DFT results

According to transition-state theory on RPBE with PBEsol's prefactor, a lone Ru adatom at a B-type step edge on the Ru(0001) surface (remark: the same calculation in r2SCAN+rVV10 missed its lab check on barriers; functionals disagree on its spin) has a hopping rate per path for step descent at 25 °C of 7100 s⁻¹, a hopping rate per path for step descent at 100 °C of 380000 s⁻¹, a hopping rate per path for step descent at 250 °C of 3.5e+07 s⁻¹ and a hopping rate per path for step descent at 400 °C of 4.2e+08 s⁻¹.

At the HSE06 on r2SCAN geometries level, a Zn atom (bonded to 5 O and 1 H; to 5 O without the defect; 1.84 Å from the defect) at an O vacancy holding two H (charge 0; as two H on metals; the missing O was bonded to 1 In and 2 Ga; nearest metals Ga at 2.0 Å, Ga at 2.0 Å, In at 2.4 Å, Zn at 2.9 Å and Zn at 3.0 Å) in non-crystalline InGaZnO4 (remark: such values missed their lab check; a learned potential made the glass) shows a ⁶⁷Zn quadrupolar coupling constant C_Q of -15.9 MHz.

According to rev-vdW-DF2//r2SCAN+rVV10, the reaction Mo(MeCp)(CO)2(NO) → Mo(MeCp)(CO)(NO)* + CO (Mo(MeCp)(CO)2(NO) = dicarbonyl(methylcyclopentadienyl)(nitrosyl)molybdenum) at a full inhibitor layer of bis(dimethylamino)dimethylsilane (bound by SiMe2(NMe2)2 + H* → SiC4H12N* + C2H7N; 1.8 per nm²), less one molecule per cell, on a-Al2O3 with an OH site density of 7.2 sites/nm² (1.11 nm² cell) (remark: not checked against measurements; an unconfirmed saddle; one patch of a glass that a learned potential made; the slab has a lower form) has an apparent activation energy relative to the separated reactants of 0.51 eV, an energy barrier with respect to the adsorbed state of 1.39 eV and an E_TS(inhibited) − E_TS(uninhibited), each at its best site of 0.17 eV.

According to r2SCAN+rVV10, Si(100) slab with Cl surface coverage of 3.4 atoms per square nanometre, built from the bare p(2×2) surface with buckled dimers (1.18 nm² cell) has a mean net atomic charge (Bader) before modification, surface Si that gains 1 added Cl neighbours of -0.01 e, an average Bader charge on surface Si atoms with 1 added Cl, after surface modification of 0.72 e, an average backbond length to Si before the modification for surface Si bound to 1 of the added Cl (intact backbonds only) of 2.352 Å and a mean bond distance from surface Si carrying 1 added Cl to its back-bonded Si neighbours, intact bonds, after modification of 2.374 Å.

According to HSEsol, B at the Si position in 4H-silicon carbide (in its lowest form at each charge) (remark: not checked against measurements) has a relaxation volume ΔV_rel of the -1 charge state, Fermi energy at the valence band edge of -6.2 Å^3, an Ω_rel for q = -1 with E_F at the conduction-band minimum of -6.5 Å^3, a dΔE_f/dε for (001) in-plane biaxial strain (positive in tension), q = -1, ε_F = 0 at the VBM of 202 meV/% and a strain derivative of the defect formation energy under uniaxial tension along [100], charge state -1, Fermi level at the VBM of 79 meV/%.

According to ωB97M-V//r2SCAN+rVV10, AlMe3 adsorbed on α-cristobalite SiO2(101) with 4.9 F per nm² (coverage 0.61 per nm², intact) (remark: not checked against measurements; counts from the monomer, though the vapour can be largely dimers) has an adsorption energy, defined as E(adsorbate/surface) − E(surface) − E(free adsorbate) of -0.53 eV.

At the r2SCAN+rVV10 level, an unsupported 8-cation-layer (011) slab cleaved from ferroelectric o-HfO2 (Pca21) (polar axis c, with 3 × (O replaced by NH) on each face per 37 Å² cell) (remark: not checked against measurements) shows a Δd_7,8/d_bulk (cation layers counted from the positive-polarization face) of -11.1 %.

At the r²SCAN level, the Mn-F pair (Mn on Al's site and F off-centre on a vacant Al site) in Al [Fm-3m] (108-site supercell, 4.40 Å apart, on lattice sites 4.88 Å apart, sharing 1 host neighbour, F beside 3 Al) shows a nearest F–Al separation of 1.94 Å and a F off-site displacement of 1.55 Å.